[LAK on r2SCAN geometries] amorphous In-Ga-O with In:Ga = 1:2, O atom (bonded to 2 In and 2 Ga; to 2 In and 1 Ga without the defect; 2.43 Å from the defect) at an O vacancy holding one H (charge +1; as H on metal; the missing O was bonded to 1 In and 3 Ga; nearest metals Ga at 1.9 Å, Ga at 1.9 Å, Ga at 2.4 Å, In at 2.7 Å and Ga at 3.2 Å) (remark: such values missed their lab check; a learned potential made the glass; the sign means little, as η is near 1): ¹⁷O quadrupolar coupling constant C_Q = 2.49 MHz
[RPBE at r2SCAN's lattice] HfZrO4 (Pc), Si on Hf's site next to Si on Hf's site, polar orthorhombic phase, Hf and Zr in alternate (001) planes, charge 0, C1 symmetry, local vibrational mode: the 3rd highest of 3 found about its light atoms, mostly of atoms other than the defect's Si and Si (remark: its lab check passed, but had no case like this; may lie within the host's longitudinal optical band): harmonic wavenumber for a supercell of 96 lattice sites with single-k-point sampling = 789 cm⁻¹
[r²SCAN] amorphous In-Ga-Zn oxide (In:Ga:Zn = 4:1:1), O atom (bonded to 2 In and 1 Ga; 3.69 Å from the defect) at interstitial H (charge -1; as a hydroxyl; nearest metals Zn at 2.5 Å, In at 2.5 Å, In at 2.7 Å, In at 2.8 Å and In at 3.0 Å) (remark: such values missed their lab check; a learned potential made the glass; metals trap two of the electrons, and in HSE06 such forms are almost never as stable as charge +1; includes a lasting rearrangement of the glass): ¹⁷O quadrupolar coupling constant C_Q = 3.12 MHz, quadrupolar asymmetry = 0.45
[HSE06] monoclinic zirconium dioxide (P2₁/c), point defect Ni(Zr), net spin 2 μB at charge -2 and 1 μB at charge -3 (remark: such values missed their lab check): ΔE_rel at q = -2, initial geometry q = -3 = 1.51 eV
[r²SCAN] Y_Ta substitutional defect in amorphous Ta₅₀N₃₂O₁₈, mean over sites (remark: a learned potential made the glass): electrons lost by Y according to Bader charge analysis = 1.70 e, Y Bader volume = 12.3 Å^3, local moment on the Y atom = 0 μB, nearest-neighbor distance of Y = 2.21 Å
[rev-vdW-DF2] AbbA CbbC-stacked GaSe-type Ga₂SSe bilayer, upper layer Se-Ga-Ga-S and lower layer S-Ga-Ga-Se from the bottom, sites lettered from the bottom, anions in capitals (remark: not checked against measurements): calculated energy gap = 1.61 eV
[DD-r2SCAN] zinc-blende GaP (F-43m), Ni on Ga's site, net spin 2 μB at charge -1 and 1 μB at charge -2: (-/2-) double acceptor level above the valence band = 1.71 eV, (-/2-) double acceptor level below the conduction band = 0.64 eV [experiment: GaP (F-43m): defect level above the valence band 1.55 eV (for Ni, double acceptor (-/=)), defect level below the conduction band 0.82 eV (for Ni, second acceptor, substitutional, DLTS and transient capacitance)]
[r2SCAN on HSE06 geometries] m-hafnia, (N(O)–Ca(Hf)) defect complex, charge +2, spin 1/2, on the O site with 3 Hf at a mean 2.08 Å, about C1 symmetry, nucleus: O with 1 N at 1.35 Å, 2 Hf at 2.17 to 2.55 Å and 1 Ca at 2.26 Å, 1.35 Å from the atom with the most spin: ¹⁷O quadrupole coupling constant = -12.1 MHz, Voronoi atomic spin population ρ = 0.156 electrons
[ωB97X-D3(BJ)] pre-reaction complex of the gas-phase oxidative addition Ru(CH₂CHCH₂)₂ + N₂H₄ → Ru(CH₂CHCH₂)₂(NH₂)₂, singlet: internuclear distance R(N-N) of the bond that undergoes scission = 1.43 Å, Mayer index for the N–N bond that undergoes scission = 1.07, internuclear distance R(Ru–N) for the shorter bond formed on going from reactants to products = 2.18 Å, Mayer bond order (MBO) of the shorter Ru–N bond made in the reaction = 0.36, Ru–N bond length (longer bond formed by the reaction) = 3.09 Å, Mayer BO of the longer Ru-N bond created by the reaction = 0.00
[r²SCAN] an extra Ru atom in amorphous La2Hf2O7, charge +2, mean over cells' lowest sites (remark: this method missed its lab check; a learned potential made the glass): nearest-neighbor distance of Ru = 1.96 Å
[transition-state theory on HSE06-D3(BJ)//r2SCAN+rVV10] (101) surface of α-cristobalite SiO₂ with 4.9 Q³ silanols per nm², reaction O-H* + SiMe2(OMe)2 → O-SiMe2(OMe)* + MeOH (first ligand exchange), 1.63 nm² cell (remark: r2SCAN+rVV10 missed its lab check on barriers; a higher saddle may lie on the way): log10(k/s⁻¹) from the adsorbed state at 100 °C = -3.0, log10(k/s⁻¹) from the adsorbed state at 200 °C = 0.2, log10(k/s⁻¹) from the adsorbed state at 300 °C = 2.3, log10(k/s⁻¹) from the adsorbed state at 400 °C = 3.7
[optB88-vdW on rev-vdW-DF2 geometries] unmodified tantalum (110), ordered monolayer of the carboxylic acid C7HF5O2 (R-COOH → RCOO* + ½ H2, R = pentafluorophenyl), 3.72 molecules per nm², 2 per cell (remark: this kind of calculation missed its lab check; such changes were mostly too negative; noisy by about 0.05 eV; a carboxylate has bent over, and binds through its carbon too): change in work function after coating (Δφ) = 0.17 eV
[LAK on r2SCAN geometries] non-crystalline In–Ga–Zn oxide with [In]:[Ga]:[Zn] = 1:3:6, O atom (bonded to 1 Ga and 2 Zn; 2.72 Å from the defect) at interstitial H (charge -1; as H on metal; nearest metals Zn at 1.6 Å, Zn at 1.8 Å, Ga at 2.5 Å, Zn at 3.1 Å and Zn at 3.3 Å) (remark: such values missed their lab check; a learned potential made the glass; usually not the lowest form at this charge): ¹⁷O quadrupolar coupling constant C_Q = 4.96 MHz
[PBEsol on r2SCAN+rVV10 geometries] capacitor stack at 0 V (film: wurtzite Al₀.₆₇Sc₀.₃₃N (0001), both electrodes: Ru (0001)), 8 cation planes thick, ordered alloy with zigzag chains of the rarer cation, hcp Ru strained to fit the film, abrupt single-domain model, with 1/3 N added for each outermost cation at its top interface, polarized toward the top interface (remark: not checked against measurements; includes any change in the interface's reconstruction): nitridation energy of the stoichiometric interface (relative to N₂ at 0 K, uncorrected) = -1.17 eV per N added
[ωB97M-V//r2SCAN+rVV10] α-AlF₃(112̄0) surface, ligand transfer F* + SiCl2(CH3)2 → Cl* + SiFCl(CH3)2, which hands Cl to a top Al atom (originally bonded to 5 F), 1.39 nm² cell (remark: not checked against measurements): most strongly bound state energy found, relative to the isolated reactants = -1.54 eV, ΔE (most strongly bound state found → separated products) = 1.33 eV
[LDA] antipolar Pbca-ZrO₂ with 6.25% of the host cations replaced by scandium and 3.12% by molybdenum, stress-free, one quasi-random Zr29Sc2MoO64 cell (remark: not checked against measurements): E − E_Pca2_1 = -11.2 meV per formula unit
[transition-state theory on PBEsol with r2SCAN+rVV10's prefactor] a single Sb adatom on Mo(211) (remark: the same calculation in r2SCAN+rVV10 missed its lab check on barriers; the prefactor is assumed, and may be tenfold off): surface exchange rate per path for the adatom at 25 °C = 1.3e-16 s⁻¹, surface exchange rate per path for the adatom at 100 °C = 5.7e-11 s⁻¹, surface exchange rate per path for the adatom at 250 °C = 0.00016 s⁻¹, surface exchange rate per path for the adatom at 400 °C = 0.60 s⁻¹
[HISS] O vacancy with added H near the amorphous Al₂O₃/amorphous SiO₂ interface, 0.5 Å into the amorphous SiO2 from interface 1 (remark: one site in one model; includes a wider rearrangement of the stack; the passivant doesn't stay bonded at the defect; an unsure charge correction; its depth differs with its charge; not checked against measurements): E_b(H) at E_F = E_V of a-Al₂O₃ (vs. free H atom, E_b > 0 means bound) = 5.77 eV
[r²SCAN] cobalt disilicide (Fm3̄m), (111) cleavage through a layer of substitutional As on Si sites, fluorite-type structure, 2.05 As per nm² or 1 per 4 primitive cells of the plane, neutral cell, cut between atomic planes 1.53 Å apart, with Si outermost on both sides (remark: not checked against measurements): change in unrelaxed cleavage energy per As atom with respect to the pristine crystal = -1.41 eV, maximum traction under rigid separation = 27.4 GPa, relative shift of the maximum traction from the pure-crystal value = -10.7 %
[r²SCAN] amorphous In-Ga-O with In:Ga = 2:1, O atom (bonded to 3 In and 1 Ga; 3.23 Å from the defect) at an O vacancy holding two H (charge 0; as two H on metals; the missing O was bonded to 2 In and 1 Ga; nearest metals Ga at 1.9 Å, In at 2.0 Å, In at 2.1 Å, In at 3.4 Å and In at 3.8 Å) (remark: not checked against measurements; a learned potential made the glass; the structure isn't a minimum in HSE06; includes a lasting rearrangement of the glass; with the core hole its sign may differ): O 1s XPS binding energy shift (initial-state approximation) referenced to the mean of all O sites in the defect-free film = 0.21 eV, change in the atom's initial-state O 1s binding energy on introducing the defect = 0.04 eV
[PBEsol on HSE06 geometries] C-type yttria, (F(O)–F(O)) defect complex, charge -1, spin 1/2, about C1 symmetry, nucleus: O with 4 Y at 2.22 to 2.29 Å, 4.06 Å from the atom with the most spin: ¹⁷O Fermi contact term = -9.60 MHz, anisotropic part b of the ¹⁷O hyperfine interaction (A∥ = a_iso + 2b) = -2.70 MHz, ¹⁷O quadrupole coupling constant = -0.82 MHz, Voronoi atomic spin population ρ = 0.054 electrons
[optB88-vdW//rev-vdW-DF2] reaction Cu(hfac)* → Cu* + hfac* on Al/Cu-terminated θ-CuAl2(101), hfac: hexafluoroacetylacetonate (remark: the same calculation in rev-vdW-DF2 missed its lab check; the saddle has no imaginary mode on a rigid slab; the surface itself rearranges; the barrier may be far too high, as the path may not begin at the reactant's lowest pose): forward barrier E_a,fwd, referenced to the adsorbed reactant = 0.47 eV
[LDA] rutile TiO2 with 2 Al for Ti and 1 O vacancy in 8 formula units, lowest arrangement found, (101) film clamped to the lattice of SnO2, space group P1 (remark: not checked against measurements; the film keeps a shear from its dopants' order): in-plane strain imposed via the basal lattice parameter (positive = tensile) = 4.90 %, in-plane strain imposed via lattice parameter c (positive = tensile) = 9.05 %
[rev-vdW-DF2] H₂ on Ru(0001) with 2.9 preadsorbed CH₂CHCH₂ per nm², 1.02 nm² cell: Bader charge on the adsorbate (net) = -0.09 e, ΔΦ (after minus before adsorption) = -0.07 eV, ω_max of the adsorbate (harmonic) = 2151 cm⁻¹
[HSE06 on r2SCAN geometries] amorphous Ga-Zn-O with Ga:Zn = 1:5, Ga atom (bonded to 4 O at 1.82 to 1.92 Å), defect-free, quenched sample 5 (remark: such values missed their lab check; a learned potential made the glass): ⁷¹Ga quadrupole coupling constant (C_Q) = -22.4 MHz
[PBE0-D3(BJ) on r2SCAN+rVV10 geometries] Hf₂Si₂O₅N₂ in the amorphous state, reaction Si-N + HCl → Si-Cl + H-N of one molecule with one Si-N bond, at one 1.72 Å bond picked as typical, with the attacked Si bonded to 2 O and 2 N, and the leaving N to 3 Si at angles of 109° and 128° to the bond (remark: not checked against measurements; a learned potential made the glass; other bonds change too; the search is unsure in glasses with a metal): reactant complex energy with respect to the isolated molecule and the empty glass = 1.82 eV
[ωB97M-V//ωB97X-D3(BJ)] reactant complex (RC) of the protolysis Sn(CH₃O)Cl(g) + CH₃OH(g) → Sn(CH₃O)₂(g) + HCl(g), singlet (remark: not checked against measurements): H − H(separated reactants) at 298 K = -59.4 kJ/mol
[rev-vdW-DF2//r2SCAN+rVV10] hydroxylated α-Al2O3(1-102), with 4.1 terminal OH and 4.1 bridging OH per nm², after adsorbing 3.3 HF per nm², removal of one surface atom as AlF3(g), 1.22 nm² cell (remark: not checked against measurements; an upper bound; the starting surface has a lower form): energy of removal at the most favourable site found, using surface ligands where any are needed = 6.07 eV
[B3LYP-D4/C-PCM] second transition state in the aqueous oxidation of the Si-H bond of SiH3-H by ClO⁻, 3 further explicit waters, etchant at 1 mol/L, multistep oxidation; at this point: H-O forms, Si-H breaks and O-Cl breaks: length of the Si–H bond to the leaving group = 1.582 Å, imaginary-mode frequency ν_i (magnitude) = 628 cm⁻¹
[r²SCAN] non-crystalline In–Ga–Zn oxide with [In]:[Ga]:[Zn] = 2:1:3, O atom (bonded to 1 In and 3 Zn; 3.34 Å from the defect) at an O vacancy (charge 0; the missing O was bonded to 2 In, 1 Ga and 1 Zn; nearest metals In at 1.7 Å, Zn at 1.9 Å, Ga at 2.1 Å, In at 2.7 Å and Zn at 3.7 Å) (remark: not checked against measurements; a learned potential made the glass; with the core hole its sign may differ): O 1s XPS binding energy shift (initial-state approximation) referenced to the mean of all O sites in the defect-free film = -0.17 eV, change in the atom's initial-state O 1s binding energy on introducing the defect = -0.33 eV
[HSE06] a Ga vacancy near the interface of HfO2 on GaN(0001), 4.2 Å into the GaN from interface 2, the N face, (000-1), of GaN against HfO2, at a site bonded to 4 N (remark: one site in one model; the defect moves or rebonds away from this site; this method missed its lab check): isotropic N-14 hyperfine coupling constant of the atom with the largest spin density, charge state +4 = 33.0 MHz
[LC-ωPBE-D3(BJ)/SMD//B3LYP-D4] reaction of the HF₂⁻ anion with Si(GeH₃)(SiH₃)(OH)–GeH₃ (model compound for SiGe) that cleaves the Si–Ge linkage in water, 3 further explicit waters, etchant at 1 mol/L, associative path (remark: this method missed its lab check; in ωB97M-V/SMD it lies below a neighboring minimum, so is no barrier from that side): Gibbs energy ΔG of transition state 3 (hydrogen transfer step) with respect to infinitely separated reactants at 25 °C = 54.4 kJ/mol